[DFT (PBEsol)] ZrO2 in the polar orthorhombic phase (space group Pca2_1, No. 29) with uncompensated V_O on 3.12% of O sites, (001) film, 0% biaxial, Zr32O62 cell, uniform reversal (polar and spacer layers interchange) (remark: not checked against measurements): total energy change on polarization reversal with the dopant configuration frozen = 12.9 meV per formula unit, Ps along c (ΔP/2) = 55.9 μC cm⁻²
[r2SCAN+rVV10] Pca2₁ Hf0.5Zr0.5O2 with 3.12% Be on cation sites, compensated by vacancies on 1.56% of O sites, (001) epitaxial film, biaxial strain of +2%, alloy modelled by one Zr16Hf15BeO63 SQS, spatially uniform switching where the spacer layers turn polar and the polar layers turn into spacers (remark: not checked against measurements): total energy change on polarization reversal with the dopant configuration frozen = -4.9 meV per formula unit, Ps along c (ΔP/2) = 40.7 μC cm⁻²